First-principles data

* (100) Al₂In₃AsSb₄ surface in I4̄m2, film 8.9 angstroms in thickness: PBEsol ionization potential 4.61 eV
* (101) delta′-dititanium nitride surface, film 3.7 angstroms in thickness: HISS (remark: doubtful: it includes the strain energy of another functional's geometry) surface energy 2.63 J/m2
* RuCo4Si5 in Cmmm: MS-B86bl calculated band gap 0.00 eV
* Cs2SrPb2Se4 in C2/m, (100) surface, 8.3 Å film: HSE06 calculated band gap 2.19 eV
* tribarium silicate in I4/mcm: GW (G0W0 from r2SCAN) calculated widest gap near the Fermi level 5.072 eV, calculated gap between filled and empty levels 5.072 eV
* HP-bismuth oxide, Pd_Bi (5-fold site), 6.25% Pd substitution: PBEsol calculated gap between filled and empty levels 0.388 eV
* Al₈Y₃Ca in R3m, Ga_Al (site 3 of 4), 1/32 substitution: LDA (remark: doubtful: it includes the strain energy of another functional's geometry) substitution energy -0.19 eV
* Pd₇Ru in Fm3̄m, neutral V_Pd (next to 12 Pd), 32-atom simulation cell, Ru-rich chemical potentials: PBEsol formation energy 1.37 eV
* Zr₄S₅SeTe₂ in Pm, two-dimensional crystal, 1-layer slab: rVV10 formation energy -1.34 eV/atom
* (010) iridium pernitride surface in P2₁/c, film 9.8 angstroms in thickness: rMS-RPBEl (remark: doubtful: it includes the strain energy of another functional's geometry) surface energy 2.29 J/m2
* Pb3Sn2S3Se2 in I4mm, (110) surface, 5.9 Å film: r²SCAN surface energy 0.09 J/m2
* SnZnCa₂ in P4/mmm: HSE06 density of states within about 0.4 eV of the Fermi level 0.344 states/eV per atom